DFT results

monoclinic indium monoselenide; r2SCAN+rVV10 and r2SCAN; frequency ω of the strongest infrared-active mode 151 cm-1; absolute infrared intensity of the most intense band 179 km/mol; IR intensity summed over all modes 444 km/mol; highest polar longitudinal optical phonon frequency 203 cm-1
α-cuprous aluminum tetrachloride; r2SCAN; frequency ω of the strongest infrared-active mode 473 cm-1; absolute infrared intensity of the most intense band 508 km/mol; IR intensity summed over all modes 1084 km/mol; highest polar longitudinal optical phonon frequency 511 cm-1
Ba7Ta3O15 (P1); r2SCAN and HSE06; frequency ω of the strongest infrared-active mode 297 cm-1; absolute infrared intensity of the most intense band 1213 km/mol; IR intensity summed over all modes 20987 km/mol; highest polar longitudinal optical phonon frequency 804 cm-1
NiTiF6 (R-3); r2SCAN+U and HSE06; frequency ω of the strongest infrared-active mode 543 cm-1; absolute infrared intensity of the most intense band 1901 km/mol; IR intensity summed over all modes 3770 km/mol; highest polar longitudinal optical phonon frequency 730 cm-1
Mg3CdO4 (Pmmm); r2SCAN; frequency ω of the strongest infrared-active mode 259 cm-1; absolute infrared intensity of the most intense band 1296 km/mol; IR intensity summed over all modes 4951 km/mol; highest polar longitudinal optical phonon frequency 667 cm-1
Mg4TiN4 (P-1); r2SCAN; frequency ω of the strongest infrared-active mode 663 cm-1; absolute infrared intensity of the most intense band 1391 km/mol; IR intensity summed over all modes 9382 km/mol; highest polar longitudinal optical phonon frequency 823 cm-1
AgTaO2F2 (P21/m); r2SCAN; frequency ω of the strongest infrared-active mode 555 cm-1; absolute infrared intensity of the most intense band 1550 km/mol; IR intensity summed over all modes 4186 km/mol; highest polar longitudinal optical phonon frequency 918 cm-1
Cu2MnGeS4 (I-42m); r2SCAN and HSE06; frequency ω of the strongest infrared-active mode 362 cm-1; absolute infrared intensity of the most intense band 548 km/mol; IR intensity summed over all modes 1704 km/mol; highest polar longitudinal optical phonon frequency 387 cm-1